ScNb2Mn3 (space group P4/mmm) / SCAN / computed band gap Eg 0.00 eV
ordered In0.25Ga0.75P0.75Sb0.25 (space group P3m1) / LDA / lowest Γ-point phonon frequency excluding acoustic modes (imaginary reported as negative) 41.30 cm-1
MgPb3SeSTe2 (space group Pm) / HSEsol / computed Eg^dir 1.535 eV
ordered In0.625Al0.375Sb (space group Cm) / PBEsol / compression modulus 46 GPa
Ba2HfOS3 (space group Immm) / HSE06 / electron band mass 0.57 m₀
L12 TaCo3 (space group Pm-3m) / vdW-DF3-opt1 / lowest Γ-point phonon frequency excluding acoustic modes (imaginary reported as negative) 171.3 cm-1
Cs2CoCl6 (space group Fm-3m) / HSE06 (remark: doubtful: the cells may be in different spin or electronic states, so their differences needn't come from the stated change) / max. Γ phonon freq. (computed cell) 340.0 cm-1
Na2Li2HfO4 (space group C2/m) / LDA / E_form -2.71 eV atom⁻¹
hexagonal K3Sb / r2SCAN (remark: without LO-TO splitting) / top zone-centre optical mode 135 cm-1
CoCu5 (space group Cmmm) / r2SCAN / mean atomic volume 11.5 A^3/atom
ordered CdSnAs0.5Sb1.5 (space group C2), +3% uniaxial strain along [100] / SevenNet-l3i5 (machine-learned potential) / energy difference ΔE with respect to the unstrained lattice 2.577 meV per atom / longitudinal stress in uniaxial tension (+) or compression (−) 0.807 GPa
Sc4HfCu (space group P4/mmm) / r2SCAN+rVV10 / E_form -0.05 eV atom⁻¹
Zr4Ga3Si5 (space group Cm) / PBEsol / E_form -0.67 eV atom⁻¹
La3BiSe3 (space group C2/m) / HISS / computed band gap Eg 1.44 eV
ZnInAlS4 (space group I-4), -1.5% biaxial strain in the (100) plane / DD-RSH-CAM / computed Eg^dir 3.884 eV
MgYScHfO6 (space group R3), -3.6% biaxial strain in the (0001) plane / LDA / energy difference ΔE with respect to the unstrained lattice 35.17 meV per atom / direction-averaged in-plane stress σip (positive for tension) -13.64 GPa
RhIr2 (space group I4/mmm), on the lattice of RhCu2 / r2SCAN+rVV10 / D(E) averaged from about 0.2 eV below to about 0.2 eV above EF 0.813 states/eV per atom / mean carrier speed at the Fermi energy 7.369 10⁵ m/s
AgLu2AsSe2 (space group I-4m2) / r2SCAN / mean atomic volume 29.9 A^3/atom
scheelite-type HfSiO4 (space group I41/a), +2.4% biaxial strain in the (110) plane, other dimensions held / HSE06+BSE / binding energy of the first direct exciton 0.885 eV / photon energy of the first optically allowed exciton resonance 5.792 eV / n_BSE(589 nm) 2.063
Cd3S2Se (space group Cmc21) / SevenNet-l3i5 (machine-learned potential) / lowest Γ-point phonon frequency excluding acoustic modes (imaginary reported as negative) 37.85 cm-1
Ta6Cr2FeCo3 (space group Immm) / PBEsol / compression modulus 236 GPa
ordered CaZnSi0.5Ge0.5 (space group C2/m) / HSE06 / E_form -0.51 eV atom⁻¹
β-PbO2 / TM / computed band gap Eg 0.00 eV [experiment: optical gap = 1.7 eV (β)]
Na3Ba2CaP2As (space group Amm2), on the lattice of Na3Ba2CaP2Sb / MGGAC / computed band gap Eg 1.93 eV